First-principles data

Compound & Space group & Case & Functional & Remark & Result \\
\hline
monoclinic (P21/c) Hf0.5Zr0.5O2 & - & clamped to the polar phase's (011) plane at 0% biaxial strain, in its own lowest orientation, one quasi-random Hf16Zr16O64 cell & DFT-PBEsol & not checked against measurements & shortest edge length of the pseudo-cubic unit cell 5.094 Å; intermediate-length cell edge in the pseudocubic setting 5.242 Å; length of the longest pseudocubic cell edge 5.394 Å \\
NH2-terminated AlN(0001) with NH3 replacing NH2 on one in four of the top Al atoms & - & surface N atom (bonded to 2 H, and to Si of the adsorbate; donating an H bond to N; 3.0 Å above the adsorbate-free surface's top heavy atom) beside reacted SiCl4 (split into Cl3H2NSi (with NH2 from the slab, with no bond to the surface) and Cl (on Al)), at a coverage of 1.00/nm² & r2SCAN ΔSCF on r2SCAN+rVV10 geometries & its lab check passed, but had no case like this; the slab has an unscreened polarization field; the slab's own field lowers the top's lines by roughly 0.55 eV against the substrate's; other products may be lower & N 1s XPS peak position on a binding-energy scale zeroed at the adsorbate-free surface's vacuum level and calibrated with one measured line 403.05 eV; ΔBE(N 1s) vs. the substrate peak 2.35 eV; initial-state contribution to the substrate-referenced nitrogen 1s binding-energy shift 0.98 eV \\
low-cristobalite SiO2(101) (single-silanol coverage: 4.9 nm⁻²) & - & band of the O-H stretch of weakly hydrogen-bonded OH bonded to Si (one mode per cell) at the reacting site after the step O-H* + Hf(OMe)4 → O-Hf(OMe)3* + MeOH, lateral cell size 1.6 nm² & rev-vdW-DF2 & the product may have lower forms & mean length of the bonds involved in the stretch 0.977 Å \\
gas-phase reaction ZnMe(GeH3) → ZnMe + GeH3 & - & - & PBE0-D3(BJ) & - & bond strength as the dissociation enthalpy at T = 298 K 275.0 kJ/mol; reaction entropy at 298 K and 1 bar 145 J/(mol K) \\
neon–bromine neutral-atom pair in isolation & - & lowest-energy state found, separate α and β spatial orbitals & scalar-relativistic r2SCAN & - & net number of unpaired spins at a separation of 2.8 Å 1 \\
amorphous TiO2 surface with an OH density of 4.1 nm⁻² & - & reaction O-H* + RuCpEt(CO)2 → O-Ru(C5H5)(CO)2* + C2H6 (RuCpEt(CO)2 = dicarbonyl(cyclopentadienyl)(ethyl)ruthenium), 1.46 nm² periodic slab, gas held at 10 Pa & transition-state theory on ωB97M-V//r2SCAN+rVV10 & not checked against measurements; one patch of a glass that a learned potential made & Arrhenius activation energy for product desorption into the gas phase at 250 °C 0.24 eV; log10 of the desorption rate constant of the gaseous product in s⁻¹ at 250 °C 12.0 \\
gas-phase dissociative electron attachment e⁻ + ZnEt(vinyl) → Zn(vinyl) + C2H5⁻ & - & - & PBE0-D3(BJ)//ωB97X-D3(BJ) & not checked against measurements & thermochemical reaction threshold ΔE(0 K) 3.16 eV \\
wurtzite-type GaN with scandium on 33.3% of the cation sites, filling adjoining basal planes sequentially & - & variable-cell relaxation to zero stress, Ga32Sc16N48 supercell, single-domain state & DFT-PBEsol & the same calculation in r2SCAN+rVV10 missed its lab check & piezoelectric modulus d33 5.6 pm/V; piezoelectric modulus d31 -2.5 pm/V; piezoelectric modulus d15 -6.5 pm/V; effective piezoelectric coefficient d33,f of a clamped film along c 3.56 pm/V \\
the reaction Ru(C6H6)(chd)* → Ru(cyclo[CCHCHCHCHCH])(chd)* + H* on Ru(0001) precovered with 7.5 H per nm² & - & 1.59 nm² cell, chd: 1,3-cyclohexadiene & harmonic transition-state theory on r2SCAN+rVV10//rev-vdW-DF2 & the same calculation in rev-vdW-DF2 missed its lab check on clean surfaces' barriers; may be too fast, as any rise to the separated fragments isn't counted & log10 of the forward rate coefficient in s⁻¹ at 200 °C 4.8; log10 of the forward rate coefficient in s⁻¹ at 300 °C 6.3; log10 of the forward rate coefficient in s⁻¹ at 400 °C 7.4 \\
ZrSi & Cmcm, #63 & interstitial zirconium (Zr_i) & PBEsol + transition-state theory with r2SCAN vibrations & the same calculation in r2SCAN missed its lab check on diffusion in compounds; its lowest form is Zr on Si's site plus Si interstitial; a lower path may exist & log10 of the defect diffusion coefficient along the a axis in cm²/s at 300 °C -13.9 \\
the reaction Al(CH3)2Cl2* + ScCl2* → Al(CH3)Cl2* + Sc(CH3)Cl2* on Al/Sc-terminated Al3Sc(111) & - & - & RPBE//rev-vdW-DF2 & the saddle is only one stage's, and another may be higher; DFT didn't follow the whole path & energy barrier measured from the isolated adsorbed reactants 0.88 eV \\
surface reaction Mo(H2O)N(ads) → MoN(ads) + H2O(ads) on Mo/N-terminated β-Mo2N(001) & - & - & harmonic transition-state theory on r2SCAN+rVV10//rev-vdW-DF2 & the same calculation in rev-vdW-DF2 missed its lab check on barriers & log10 of the forward rate coefficient in s⁻¹ at 200 °C 5.8; log10 of the forward rate coefficient in s⁻¹ at 300 °C 7.0; log10 of the forward rate coefficient in s⁻¹ at 400 °C 7.8; lg(k_rev/s⁻¹) at 300 °C, site-normalised, unit coverages 10.4 \\
polar orthorhombic HfO2 (Pca2₁) with N on 6.25% of anion sites, charge-compensated by vacancies on 3.12% of O sites & - & no external stress, supercell composition Hf32O58N4 & DFT-r2SCAN & not checked against measurements & K_VRH 221 GPa; Hill-averaged shear modulus 107 GPa \\
TiN & Fm-3m & I trapped at a vacancy of N, I next to 6 Ti and 12 N, including the vacancy's formation, I taken from HI with release of H2, removed N referred to the pure element & DFT-r2SCAN & not checked against measurements; the small cell strains the trapped impurity, raising its energy & solution energy without ZPE correction 11.61 eV; solution energy E_sol including zero-point energy 11.65 eV \\
amorphous HfO2 with 6.7 OH per nm² & - & reaction C3H9OSi* + H* → C3H10OSi at a full inhibitor layer of (dimethylamino)trimethylsilane (bound by SiMe3(NMe2) + H* → SiC3H9* + C2H7N; 2.5 per nm²), 1.19 nm² cell & r2SCAN+rVV10 & one patch of a glass that a learned potential made & d_TS(H–O) of the bond formed in the reaction 1.11 Å; d_TS(O–H) of the bond cleaved in the reaction 1.35 Å; d_TS(O–Hf) of the bond cleaved in the reaction 2.19 Å; lower bound on the magnitude of the imaginary vibrational frequency at the transition state 372 1/cm; zero-point energy correction to the activation energy -0.09 eV \\
cyclo[CH2CH2CH2CHCH](ads) on Ir(211) & - & - & r2SCAN+rVV10//rev-vdW-DF2 & the same calculation in rev-vdW-DF2 missed its lab check on binding energies & ΔG of adsorption at 200 °C and a pressure of 10 Pa, harmonic adsorbate model -1.26 eV; ΔG of adsorption at 300 °C and a pressure of 10 Pa, harmonic adsorbate model -0.98 eV; ΔG of adsorption at 400 °C and a pressure of 10 Pa, harmonic adsorbate model -0.71 eV \\